Relaxed structures from a DFT study of interstitial N at the Si core of the basal 30° Shockley partial in SiC (P63mc)

They can include metastable forms and reference structures, such as a clean host or a free molecule. Learned potentials proposed many of the starting structures, and made any amorphous part.

The defect in the dipole's cell (C448NSi448, charge -1), relaxed in r2SCAN:
897
Lattice="19.1785 -20.1684 -0.681 18.2296 20.1684 0.7312 0 0 12.3107" pbc="T T T"
Si 11.868 0.265 0.042
C 19.048 -2.831 0.146
C 24.393 -2.77 0.126
Si 20.815 -2.194 0.115
C 15.392 -0.33 0.078
C 17.27 -17.958 0.202
Si 20.834 -17.332 0.203
C 20.897 -5.348 0.232
Si 19.106 -4.726 0.22
Si 15.49 -2.219 0.186
C 15.551 -15.436 0.29
C 20.887 -15.441 0.254
Si 19.112 -14.809 0.265
C 19.141 -12.913 0.293
C 24.502 -12.924 0.317
Si 15.584 -12.291 0.325
Si 20.926 -12.287 0.293
C 15.593 -10.405 0.323
C 20.933 -10.396 0.302
Si 17.369 -9.772 0.3
Si 22.716 -9.756 0.324
C 17.362 -7.879 0.28
C 22.707 -7.855 0.315
Si 15.583 -7.262 0.294
Si 20.921 -7.239 0.279
C 15.562 -5.376 0.265
Si 13.782 -4.756 0.307
Si 24.487 -4.665 0.268
C 13.741 -2.863 0.271
Si 10.25 -2.318 0.335
C 13.805 -12.906 0.362
C 10.258 -10.392 0.423
C 26.29 -10.4 0.39
Si 12.037 -9.777 0.373
C 12.034 -7.894 0.353
Si 10.254 -7.287 0.414
Si 26.296 -7.177 0.405
C 10.25 -5.414 0.419
C 26.302 -5.241 0.384
Si 28.072 -9.76 0.46
C 28.07 -7.85 0.496
Si 8.481 -4.785 0.495
C 8.488 -2.906 0.536
C 31.691 -5.362 0.623
Si 29.915 -4.692 0.589
Si 8.668 0.249 0.593
C 3.224 -2.844 0.674
C 30.016 -2.821 0.724
Si 5 -2.221 0.655
Si 31.777 -2.204 0.736
N 27.446 -2.18 0.815
C 5.075 -0.326 0.753
Si 3.326 0.313 0.784
C 31.885 -0.302 0.863
Si 30.132 0.327 0.929
Si 35.421 0.319 0.853
C 3.426 2.204 0.88
Si 7.05 2.789 0.942
C 8.848 2.115 0.99
C 30.2 2.235 1.034
Si 33.736 2.841 0.97
C 7.09 4.686 1
Si 5.303 5.341 0.969
Si 7.112 7.866 1.045
Si 28.474 2.958 1.135
Si 10.697 5.299 1.124
Si 32.014 5.369 1.07
C 10.69 7.212 1.128
C 28.488 4.821 1.157
Si 26.709 5.416 1.226
C 26.708 7.296 1.223
Si 12.473 7.854 1.209
Si 28.488 7.901 1.167
C 12.468 9.751 1.221
Si 24.928 10.399 1.224
C 24.931 12.281 1.221
C 24.996 2.258 1.29
Si 23.224 2.866 1.349
C 12.496 4.684 1.258
C 23.18 4.756 1.307
Si 16.076 5.35 1.324
Si 21.404 5.374 1.331
C 16.053 7.245 1.284
C 21.383 7.266 1.303
Si 17.828 7.876 1.303
Si 23.154 7.897 1.277
C 17.82 9.765 1.294
C 23.151 9.777 1.262
Si 14.252 10.389 1.268
Si 19.598 10.4 1.292
C 14.262 12.286 1.293
C 19.608 12.292 1.303
Si 12.48 12.921 1.265
Si 17.831 12.915 1.315
Si 23.161 12.909 1.27
C 23.177 14.792 1.303
Si 21.413 15.431 1.343
Si 25.073 0.352 1.376
C 14.338 2.19 1.416
C 19.703 2.218 1.41
Si 12.523 2.787 1.351
Si 17.916 2.838 1.415
C 17.863 4.727 1.351
C 17.86 14.804 1.351
Si 16.087 15.438 1.356
C 16.143 17.333 1.421
Si 17.927 17.963 1.431
C 23.336 -0.287 1.491
Si 19.804 0.323 1.514
C 18.007 19.859 1.507
C 18.055 -0.32 1.56
Si 14.45 0.299 1.592
C 19.932 -17.959 1.729
Si 18.165 -17.33 1.748
C 16.391 -2.846 1.724
C 21.735 -2.815 1.676
Si 18.148 -2.209 1.673
Si 23.515 -2.167 1.659
C 12.661 -0.352 1.689
C 18.215 -15.44 1.799
Si 16.444 -14.808 1.828
Si 21.792 -14.813 1.802
C 21.819 -12.914 1.831
Si 18.251 -12.29 1.836
C 18.26 -10.402 1.838
Si 20.039 -9.766 1.836
C 14.695 -7.882 1.843
C 20.03 -7.87 1.819
Si 18.248 -7.252 1.811
C 18.225 -5.364 1.771
C 23.588 -5.322 1.807
Si 16.442 -4.739 1.785
Si 21.789 -4.71 1.764
Si 12.827 -2.234 1.803
C 16.471 -12.914 1.855
Si 12.923 -12.279 1.911
Si 23.607 -12.29 1.853
C 12.928 -10.4 1.904
C 23.612 -10.393 1.869
Si 14.702 -9.773 1.864
Si 25.397 -9.752 1.916
C 25.392 -7.84 1.925
Si 12.914 -7.268 1.879
Si 23.603 -7.22 1.856
C 12.894 -5.38 1.863
Si 11.114 -4.759 1.941
C 11.067 -2.832 1.949
Si 9.365 -9.776 1.971
C 9.364 -7.899 1.959
Si 7.591 -7.277 2.02
C 7.6 -5.401 2.045
Si 27.258 -4.704 1.984
Si 28.99 -7.243 2.056
C 29.025 -5.368 2.093
Si 5.841 -4.75 2.107
C 27.478 -2.824 2.106
Si 7.666 -2.259 2.118
Si 32.597 -4.724 2.187
C 5.878 -2.856 2.168
Si 2.351 -2.208 2.225
C 7.827 -0.367 2.197
C 32.67 -2.829 2.276
Si 29.212 -2.189 2.32
Si 34.45 -2.204 2.295
C 2.423 -0.313 2.302
Si 0.668 0.319 2.327
Si 6.026 0.288 2.281
Si 27.635 0.51 2.317
C 34.53 -0.307 2.385
Si 32.765 0.324 2.422
C 6.126 2.176 2.449
Si 4.343 2.821 2.435
C 29.289 -0.303 2.493
C 32.846 2.217 2.507
C 4.394 4.714 2.492
Si 9.78 2.729 2.62
Si 31.09 2.854 2.571
C 9.791 4.646 2.628
C 31.125 4.747 2.615
Si 8 5.312 2.563
C 8.008 7.222 2.588
C 27.62 2.345 2.697
Si 29.368 5.413 2.687
C 29.376 7.293 2.698
Si 9.793 7.851 2.657
C 9.791 9.754 2.687
Si 25.857 2.909 2.801
C 25.829 4.788 2.783
Si 13.394 5.329 2.799
Si 24.057 5.394 2.83
C 13.376 7.23 2.763
C 18.721 7.255 2.847
C 24.044 7.281 2.812
Si 15.155 7.865 2.812
Si 20.494 7.884 2.841
Si 25.819 7.901 2.768
C 15.147 9.756 2.812
C 20.487 9.771 2.829
C 25.816 9.777 2.754
Si 11.578 10.385 2.756
Si 16.928 10.393 2.832
Si 22.264 10.402 2.807
C 11.589 12.281 2.79
C 16.939 12.289 2.85
C 22.271 12.291 2.811
Si 15.16 12.913 2.842
Si 20.499 12.915 2.842
C 26.049 -0.277 2.933
C 11.606 2.136 2.893
C 22.353 2.232 2.906
Si 15.237 2.824 2.943
Si 20.576 2.848 2.935
C 15.189 4.713 2.864
C 20.526 4.737 2.881
Si 18.745 5.361 2.882
C 15.193 14.803 2.881
C 20.522 14.801 2.877
Si 18.754 15.436 2.899
Si 22.446 0.336 3.014
C 17.034 2.207 2.963
C 18.802 17.33 2.96
C 15.4 -0.334 3.122
C 20.696 -0.309 3.069
Si 17.146 0.311 3.074
C 19.049 -2.832 3.225
C 24.479 -2.793 3.23
Si 15.489 -2.222 3.249
Si 20.817 -2.197 3.192
C 17.271 -17.957 3.28
Si 20.835 -17.333 3.279
C 20.888 -15.442 3.331
Si 19.112 -14.81 3.342
C 15.562 -5.377 3.339
C 20.896 -5.352 3.308
Si 19.106 -4.728 3.297
Si 24.497 -4.693 3.345
C 13.741 -2.867 3.327
Si 26.293 -2.131 3.322
Si 11.79 0.255 3.291
C 15.553 -15.436 3.368
C 13.806 -12.906 3.44
C 19.141 -12.914 3.37
C 24.499 -12.923 3.394
Si 15.584 -12.291 3.401
Si 20.925 -12.289 3.37
C 15.593 -10.405 3.398
C 20.933 -10.397 3.379
Si 12.037 -9.777 3.449
Si 17.369 -9.773 3.377
Si 22.715 -9.76 3.4
C 12.034 -7.894 3.43
C 17.362 -7.88 3.355
C 22.707 -7.859 3.39
Si 15.583 -7.262 3.371
Si 20.92 -7.242 3.355
Si 13.783 -4.759 3.379
C 10.257 -10.391 3.501
C 26.289 -10.404 3.467
Si 28.075 -9.772 3.54
Si 10.254 -7.288 3.483
Si 26.29 -7.226 3.488
C 10.249 -5.417 3.489
C 26.291 -5.335 3.468
C 28.075 -7.868 3.572
Si 8.478 -4.791 3.584
C 8.475 -2.917 3.647
Si 10.229 -2.317 3.596
C 31.702 -5.365 3.706
Si 29.932 -4.714 3.673
C 3.224 -2.844 3.746
Si 5.002 -2.221 3.725
C 30.054 -2.827 3.831
Si 31.813 -2.195 3.844
C 5.084 -0.326 3.797
Si 3.33 0.313 3.842
Si 8.593 0.263 3.842
Si 35.426 0.32 3.933
C 31.877 -0.294 3.963
Si 30.112 0.351 4.029
C 3.429 2.203 3.954
Si 7.036 2.804 4.026
Si 33.738 2.842 4.049
Si 5.299 5.345 4.047
C 8.812 2.139 4.087
C 30.209 2.24 4.119
C 7.082 4.696 4.079
Si 32.017 5.37 4.148
Si 7.111 7.862 4.122
C 10.217 -0.507 4.158
Si 28.473 2.917 4.218
C 28.486 4.798 4.236
Si 10.699 5.298 4.199
C 10.691 7.211 4.205
Si 28.488 7.903 4.244
C 12.502 4.688 4.329
Si 26.713 5.412 4.304
C 26.71 7.294 4.3
Si 12.474 7.851 4.289
C 12.47 9.747 4.304
C 23.151 9.777 4.339
Si 14.254 10.386 4.347
Si 24.928 10.4 4.3
C 24.931 12.282 4.298
Si 12.486 12.914 4.343
Si 23.161 12.909 4.345
Si 25.117 0.357 4.449
C 24.999 2.255 4.36
Si 12.536 2.797 4.422
Si 23.225 2.863 4.422
C 17.862 4.725 4.429
C 23.182 4.753 4.383
Si 16.074 5.348 4.402
Si 21.405 5.373 4.408
C 16.052 7.244 4.362
C 21.384 7.265 4.381
Si 17.828 7.876 4.381
Si 23.155 7.896 4.353
C 17.82 9.764 4.372
Si 19.599 10.399 4.37
C 14.266 12.283 4.373
C 19.608 12.292 4.381
Si 17.833 12.914 4.394
C 17.862 14.803 4.43
C 23.178 14.793 4.376
Si 16.091 15.437 4.436
Si 21.413 15.432 4.419
C 14.355 2.191 4.487
C 19.698 2.217 4.488
Si 17.912 2.836 4.492
C 16.152 17.332 4.507
Si 17.932 17.963 4.513
C 18.035 -0.319 4.638
C 23.36 -0.292 4.551
Si 19.791 0.321 4.59
C 18.009 19.859 4.588
C 21.736 -2.82 4.746
Si 18.139 -2.208 4.748
Si 23.516 -2.178 4.726
C 12.845 -0.367 4.745
Si 14.534 0.297 4.654
C 19.935 -17.96 4.807
Si 18.166 -17.331 4.828
C 18.22 -5.364 4.847
Si 21.788 -4.716 4.837
C 16.379 -2.843 4.8
C 18.216 -15.44 4.877
Si 16.444 -14.808 4.907
Si 21.788 -14.811 4.88
C 16.47 -12.913 4.933
C 21.816 -12.914 4.909
Si 18.251 -12.291 4.913
Si 23.605 -12.293 4.931
C 18.259 -10.402 4.916
C 23.608 -10.399 4.948
Si 14.708 -9.779 4.942
Si 20.038 -9.768 4.914
C 14.706 -7.895 4.92
C 20.029 -7.872 4.896
Si 18.246 -7.253 4.888
Si 23.6 -7.231 4.934
C 12.928 -5.42 4.94
C 23.584 -5.338 4.881
Si 16.436 -4.738 4.863
C 27.219 -2.752 4.921
Si 12.872 -2.261 4.876
Si 12.924 -12.278 4.989
C 12.929 -10.398 4.981
Si 9.367 -9.772 5.049
Si 25.393 -9.764 4.998
C 9.367 -7.891 5.037
C 25.385 -7.862 5.008
Si 12.931 -7.288 4.957
Si 11.155 -4.838 5.015
Si 27.199 -4.669 5.003
C 11.167 -3.009 5.018
Si 7.59 -7.278 5.099
Si 28.971 -7.229 5.131
C 7.592 -5.405 5.125
C 28.986 -5.329 5.162
Si 5.831 -4.756 5.186
C 5.846 -2.869 5.247
Si 7.603 -2.251 5.2
Si 32.601 -4.726 5.27
Si 2.359 -2.208 5.305
Si 29.052 -2.161 5.289
C 7.615 -0.357 5.297
C 32.682 -2.833 5.366
Si 34.457 -2.203 5.381
C 2.442 -0.312 5.379
Si 0.677 0.317 5.406
Si 5.929 0.304 5.373
C 29.175 -0.269 5.539
C 34.537 -0.306 5.463
Si 32.779 0.328 5.498
C 6.101 2.189 5.529
Si 4.333 2.833 5.516
C 32.851 2.22 5.587
C 4.388 4.721 5.57
Si 8.002 5.312 5.64
Si 9.799 2.742 5.688
Si 31.095 2.859 5.65
C 9.796 4.653 5.705
C 31.127 4.75 5.693
C 8.008 7.222 5.667
Si 9.794 7.849 5.737
C 27.591 2.37 5.768
Si 29.371 5.415 5.757
C 13.374 7.227 5.844
C 29.378 7.295 5.771
Si 25.819 7.904 5.844
C 9.79 9.751 5.768
C 25.817 9.78 5.83
Si 11.573 10.391 5.834
C 10.244 -0.516 5.898
Si 25.837 2.925 5.872
C 15.187 4.712 5.945
C 25.822 4.798 5.859
Si 13.392 5.326 5.881
Si 24.052 5.4 5.907
C 18.721 7.256 5.925
C 24.042 7.286 5.89
Si 15.154 7.865 5.891
Si 20.494 7.885 5.918
C 15.147 9.756 5.892
C 20.488 9.771 5.906
Si 16.928 10.393 5.911
Si 22.264 10.403 5.884
C 11.577 12.295 5.866
C 16.939 12.288 5.928
C 22.272 12.292 5.889
Si 15.16 12.913 5.922
Si 20.499 12.916 5.92
C 25.948 -0.286 6.002
C 11.637 2.154 5.953
C 17.031 2.207 6.044
C 22.353 2.232 5.979
Si 15.233 2.823 6.023
Si 20.575 2.848 6.009
C 20.526 4.737 5.958
Si 18.745 5.361 5.959
C 15.195 14.802 5.962
C 20.524 14.803 5.955
Si 18.756 15.437 5.979
C 18.807 17.331 6.042
C 20.696 -0.31 6.137
Si 22.449 0.335 6.075
Si 27.593 0.548 6.13
C 15.39 -0.33 6.232
Si 11.868 0.265 6.198
Si 17.14 0.312 6.171
C 19.043 -2.833 6.295
C 24.427 -2.8 6.309
Si 15.488 -2.219 6.339
Si 20.809 -2.199 6.26
Si 26.215 -2.144 6.328
C 17.271 -17.957 6.36
Si 20.834 -17.332 6.359
C 15.552 -15.436 6.447
C 20.887 -15.442 6.41
Si 19.112 -14.81 6.421
C 19.14 -12.914 6.448
Si 20.924 -12.289 6.449
C 17.362 -7.88 6.434
Si 15.583 -7.262 6.449
Si 20.918 -7.244 6.432
C 15.561 -5.376 6.42
C 20.893 -5.354 6.382
Si 19.103 -4.728 6.372
Si 24.473 -4.698 6.421
C 13.739 -2.863 6.425
C 13.805 -12.906 6.519
C 24.501 -12.926 6.473
Si 15.584 -12.291 6.481
C 15.593 -10.405 6.479
C 20.931 -10.398 6.457
C 26.289 -10.407 6.546
Si 12.038 -9.776 6.528
Si 17.369 -9.773 6.455
Si 22.713 -9.762 6.479
C 12.034 -7.893 6.508
C 22.703 -7.863 6.468
C 26.276 -5.312 6.519
Si 13.782 -4.757 6.462
Si 10.25 -2.318 6.491
C 10.258 -10.391 6.578
Si 28.072 -9.767 6.617
C 28.067 -7.859 6.649
Si 10.254 -7.287 6.57
Si 26.283 -7.216 6.555
C 10.251 -5.414 6.574
Si 8.481 -4.785 6.651
Si 29.9 -4.695 6.738
C 8.488 -2.906 6.691
Si 8.668 0.249 6.748
C 31.68 -5.352 6.779
C 3.225 -2.844 6.831
C 29.95 -2.802 6.831
Si 5.001 -2.221 6.811
Si 31.761 -2.196 6.894
C 5.076 -0.326 6.909
Si 3.326 0.313 6.94
C 31.883 -0.299 7.019
Si 35.423 0.319 7.014
C 3.426 2.204 7.035
Si 30.138 0.334 7.093
C 8.848 2.115 7.146
Si 7.05 2.789 7.097
Si 33.737 2.841 7.131
Si 5.303 5.34 7.124
C 30.2 2.238 7.189
C 7.09 4.686 7.155
Si 32.015 5.37 7.228
Si 7.112 7.861 7.201
Si 28.477 2.966 7.291
C 28.489 4.826 7.31
Si 10.697 5.298 7.281
C 10.69 7.211 7.285
Si 28.489 7.903 7.321
C 24.988 2.263 7.435
C 12.496 4.683 7.414
Si 26.711 5.423 7.379
C 16.052 7.246 7.44
C 26.709 7.301 7.376
Si 12.473 7.854 7.367
Si 23.154 7.898 7.431
C 12.467 9.752 7.381
C 23.151 9.778 7.417
Si 14.25 10.391 7.425
Si 19.598 10.4 7.448
Si 24.928 10.399 7.378
C 14.258 12.29 7.45
C 24.931 12.281 7.376
Si 12.475 12.925 7.421
Si 23.161 12.909 7.425
Si 25.057 0.362 7.535
Si 12.523 2.786 7.506
Si 23.217 2.87 7.499
C 17.862 4.727 7.505
C 23.178 4.758 7.46
Si 16.075 5.35 7.479
Si 21.402 5.375 7.485
C 21.383 7.267 7.458
Si 17.828 7.877 7.458
C 17.82 9.765 7.451
C 19.608 12.293 7.459
Si 17.831 12.915 7.472
C 17.861 14.804 7.509
C 23.178 14.792 7.459
Si 16.088 15.439 7.517
Si 21.414 15.431 7.499
C 23.322 -0.291 7.637
C 14.339 2.189 7.571
C 19.699 2.218 7.563
Si 17.914 2.838 7.569
C 16.148 17.333 7.591
Si 17.93 17.963 7.594
C 18.049 -0.321 7.712
Si 14.45 0.298 7.747
Si 19.796 0.322 7.663
C 18.008 19.86 7.666
C 21.706 -2.821 7.819
Si 18.143 -2.21 7.824
Si 23.473 -2.179 7.797
C 12.661 -0.352 7.845
C 19.932 -17.958 7.885
Si 18.166 -17.33 7.906
C 18.224 -5.365 7.926
Si 16.44 -4.74 7.94
Si 21.776 -4.716 7.914
C 16.388 -2.847 7.877
C 27.194 -2.72 7.894
C 18.215 -15.439 7.955
Si 16.444 -14.808 7.985
Si 21.792 -14.814 7.958
C 16.471 -12.914 8.011
C 21.818 -12.916 7.986
Si 18.251 -12.29 7.991
Si 23.606 -12.292 8.009
C 18.26 -10.402 7.994
C 23.608 -10.397 8.026
Si 14.703 -9.773 8.02
Si 20.039 -9.767 7.992
C 14.695 -7.882 7.998
C 20.03 -7.871 7.975
Si 12.914 -7.268 8.035
Si 18.248 -7.253 7.966
Si 23.596 -7.23 8.011
C 12.895 -5.38 8.018
C 23.572 -5.337 7.958
Si 12.827 -2.234 7.958
Si 12.923 -12.278 8.067
C 12.928 -10.399 8.059
Si 9.366 -9.776 8.126
Si 25.393 -9.759 8.074
C 9.364 -7.899 8.114
C 25.383 -7.854 8.08
Si 11.115 -4.759 8.096
Si 27.184 -4.647 8.055
C 11.067 -2.832 8.104
Si 7.591 -7.277 8.175
Si 28.964 -7.213 8.208
C 7.6 -5.401 8.2
C 28.971 -5.313 8.235
Si 5.841 -4.75 8.263
Si 32.579 -4.718 8.348
C 5.879 -2.856 8.323
Si 7.666 -2.259 8.274
C 32.628 -2.824 8.435
Si 2.353 -2.208 8.382
Si 29.041 -2.167 8.38
C 7.827 -0.367 8.352
Si 6.026 0.288 8.437
Si 34.427 -2.203 8.455
C 2.423 -0.313 8.458
C 34.522 -0.307 8.542
Si 0.669 0.319 8.485
Si 27.619 0.549 8.488
C 29.256 -0.292 8.633
Si 32.755 0.321 8.586
C 6.126 2.176 8.604
Si 4.344 2.821 8.591
C 4.394 4.714 8.648
C 32.843 2.215 8.665
Si 31.085 2.851 8.733
Si 8.001 5.312 8.719
C 8.008 7.223 8.746
C 27.608 2.371 8.849
Si 9.78 2.729 8.776
C 9.791 4.646 8.784
C 31.123 4.746 8.772
Si 29.368 5.414 8.844
Si 9.793 7.853 8.815
C 9.788 9.757 8.845
Si 25.844 2.934 8.945
C 25.826 4.805 8.931
C 13.375 7.231 8.92
C 29.376 7.295 8.853
Si 25.818 7.903 8.923
C 25.816 9.778 8.909
Si 11.57 10.397 8.911
C 11.569 12.303 8.943
C 11.606 2.135 9.049
C 15.189 4.714 9.019
C 20.522 4.741 9.036
Si 13.394 5.33 8.955
Si 18.742 5.363 9.037
Si 24.051 5.403 8.984
C 18.72 7.257 9.002
C 24.042 7.287 8.967
Si 15.154 7.867 8.968
Si 20.492 7.887 8.996
C 15.145 9.759 8.969
C 20.487 9.772 8.984
Si 16.926 10.396 8.988
Si 22.264 10.403 8.962
C 16.935 12.292 9.006
C 22.271 12.291 8.967
Si 15.153 12.918 9
Si 20.499 12.915 8.998
C 15.181 14.809 9.038
C 20.522 14.802 9.033
C 26.009 -0.231 9.071
C 17.034 2.207 9.119
C 22.343 2.239 9.055
Si 15.237 2.824 9.098
Si 20.569 2.852 9.087
Si 18.755 15.436 9.056
C 18.805 17.33 9.119
C 20.679 -0.308 9.217
Si 17.146 0.311 9.229
Si 22.422 0.342 9.157
Si 20.797 -2.196 9.339
Si 26.181 -2.115 9.294
C 15.4 -0.334 9.277
C 17.27 -17.957 9.436
Si 20.836 -17.332 9.435
C 19.036 -2.833 9.377
C 24.395 -2.781 9.352
Si 15.49 -2.223 9.405
Si 11.79 0.255 9.446
C 15.552 -15.436 9.523
C 20.888 -15.441 9.488
Si 19.113 -14.809 9.498
C 19.141 -12.913 9.526
Si 20.926 -12.288 9.526
C 20.932 -10.396 9.535
Si 17.369 -9.772 9.533
C 17.362 -7.879 9.511
C 22.706 -7.859 9.55
Si 15.583 -7.262 9.527
Si 20.919 -7.242 9.512
C 15.563 -5.376 9.495
C 20.893 -5.352 9.465
Si 13.783 -4.759 9.535
Si 19.102 -4.728 9.453
Si 24.469 -4.683 9.489
C 13.741 -2.867 9.483
C 13.806 -12.906 9.596
C 24.5 -12.921 9.55
Si 15.584 -12.291 9.557
C 15.593 -10.405 9.553
C 26.288 -10.398 9.624
Si 12.037 -9.776 9.604
Si 22.715 -9.759 9.558
C 12.034 -7.893 9.585
Si 10.254 -7.288 9.638
Si 26.281 -7.203 9.626
C 10.249 -5.417 9.645
C 26.265 -5.306 9.579
C 10.257 -10.39 9.657
Si 28.072 -9.758 9.694
C 28.065 -7.848 9.726
Si 8.478 -4.791 9.739
Si 29.883 -4.665 9.825
C 8.475 -2.917 9.802
Si 10.229 -2.316 9.751
C 31.669 -5.347 9.858
C 3.226 -2.844 9.902
Si 5.002 -2.221 9.88
C 29.886 -2.793 9.958
Si 31.699 -2.197 9.989
C 5.085 -0.326 9.952
Si 3.33 0.313 9.997
Si 8.593 0.263 9.998
C 31.851 -0.298 10.115
Si 35.422 0.319 10.088
C 3.429 2.203 10.11
Si 30.081 0.323 10.195
C 8.812 2.139 10.242
Si 7.036 2.805 10.182
Si 33.735 2.841 10.205
C 7.082 4.697 10.235
Si 5.299 5.346 10.203
C 10.217 -0.507 10.313
C 30.196 2.229 10.273
Si 32.015 5.369 10.304
Si 7.112 7.866 10.279
Si 28.467 2.921 10.379
C 28.483 4.802 10.391
Si 10.699 5.3 10.355
C 10.691 7.213 10.361
Si 12.473 7.856 10.444
Si 28.487 7.904 10.4
C 24.977 2.309 10.494
C 12.502 4.688 10.485
C 23.172 4.769 10.537
Si 26.711 5.415 10.46
C 16.052 7.245 10.517
C 21.381 7.271 10.536
C 26.709 7.297 10.455
Si 17.827 7.877 10.536
Si 23.153 7.899 10.509
C 12.465 9.756 10.458
C 17.82 9.765 10.527
C 23.151 9.779 10.495
Si 14.249 10.393 10.502
Si 19.598 10.4 10.526
Si 24.928 10.4 10.456
C 14.253 12.292 10.528
C 19.607 12.293 10.536
C 24.932 12.282 10.453
Si 12.469 12.933 10.499
Si 17.83 12.916 10.549
Si 23.161 12.909 10.501
C 23.178 14.793 10.532
Si 25.062 0.435 10.557
C 14.355 2.191 10.643
C 19.699 2.218 10.644
Si 12.536 2.797 10.578
Si 17.912 2.836 10.649
Si 23.21 2.885 10.571
C 17.861 4.726 10.584
Si 16.074 5.349 10.557
Si 21.399 5.38 10.562
C 17.859 14.805 10.585
Si 16.085 15.439 10.59
Si 21.414 15.432 10.574
C 23.328 -0.272 10.687
Si 19.79 0.322 10.747
C 16.141 17.333 10.657
Si 17.926 17.963 10.666
C 18.006 19.859 10.743
C 27.072 -2.713 10.789
C 18.035 -0.319 10.796
Si 14.535 0.297 10.81
C 21.707 -2.815 10.895
Si 18.139 -2.208 10.907
Si 23.464 -2.159 10.855
C 12.846 -0.367 10.901
C 19.935 -17.959 10.962
Si 18.166 -17.331 10.982
C 18.216 -15.44 11.032
Si 21.789 -14.809 11.036
Si 18.247 -7.252 11.044
C 18.221 -5.363 11.005
C 23.585 -5.322 11.041
Si 16.436 -4.737 11.019
Si 21.784 -4.71 10.994
C 16.379 -2.842 10.958
Si 12.873 -2.261 11.032
Si 16.444 -14.808 11.062
C 16.47 -12.913 11.089
C 21.818 -12.911 11.064
Si 12.923 -12.278 11.144
Si 18.251 -12.29 11.069
Si 23.607 -12.288 11.087
C 12.929 -10.398 11.137
C 18.26 -10.401 11.072
C 23.612 -10.39 11.105
Si 14.707 -9.779 11.098
Si 20.039 -9.766 11.07
C 14.706 -7.895 11.076
C 20.03 -7.869 11.053
Si 12.931 -7.288 11.113
Si 23.601 -7.217 11.091
C 12.928 -5.419 11.095
Si 27.156 -4.6 11.111
Si 9.367 -9.772 11.204
Si 25.397 -9.747 11.155
C 9.367 -7.891 11.193
C 25.392 -7.831 11.165
Si 11.155 -4.838 11.17
C 11.167 -3.009 11.173
Si 7.59 -7.278 11.255
Si 28.958 -7.199 11.288
C 7.592 -5.405 11.281
C 28.956 -5.294 11.319
Si 5.831 -4.756 11.341
Si 32.586 -4.723 11.417
C 5.846 -2.869 11.403
Si 7.603 -2.251 11.356
C 32.648 -2.831 11.494
Si 2.358 -2.208 11.458
Si 34.434 -2.203 11.52
C 7.615 -0.357 11.453
C 2.441 -0.312 11.533
Si 5.93 0.304 11.528
C 34.528 -0.307 11.613
Si 0.676 0.317 11.56
Si 32.767 0.323 11.647
Si 28.801 -2.15 11.668
C 29.148 -0.262 11.707
C 6.102 2.19 11.684
C 32.846 2.217 11.739
Si 4.333 2.833 11.671
C 4.388 4.722 11.726
Si 9.799 2.742 11.843
Si 31.088 2.852 11.802
C 31.124 4.747 11.847
Si 8.002 5.313 11.795
C 8.008 7.224 11.823
C 27.584 2.374 11.923
C 9.796 4.654 11.86
Si 29.368 5.414 11.913
C 29.377 7.294 11.928
Si 9.793 7.854 11.891
C 9.787 9.758 11.921
Si 25.833 2.928 12.026
C 25.818 4.802 12.016
Si 13.392 5.327 12.035
C 13.374 7.228 11.997
C 24.041 7.288 12.045
Si 15.154 7.866 12.045
Si 25.818 7.903 12.001
C 15.146 9.757 12.044
C 25.817 9.78 11.987
Si 11.568 10.4 11.988
Si 22.264 10.404 12.04
C 11.566 12.307 12.022
C 22.272 12.293 12.044
C 10.244 -0.516 12.053
C 25.871 -0.172 12.067
C 11.637 2.154 12.108
C 22.356 2.239 12.137
C 15.188 4.713 12.1
C 20.525 4.739 12.114
Si 18.744 5.362 12.115
Si 24.049 5.403 12.063
C 18.721 7.256 12.08
Si 20.493 7.887 12.074
C 20.488 9.772 12.062
Si 16.927 10.395 12.065
C 16.937 12.29 12.082
Si 15.156 12.916 12.075
Si 20.499 12.916 12.075
C 15.187 14.805 12.113
C 20.523 14.803 12.109
Si 18.755 15.437 12.132
Si 26.08 -2.006 12.155
Si 22.45 0.342 12.233
C 17.032 2.207 12.201
Si 15.234 2.823 12.179
Si 20.576 2.85 12.167
C 18.805 17.331 12.193
C 20.699 -0.306 12.297
Si 17.142 0.312 12.329
Si 27.566 0.544 12.286
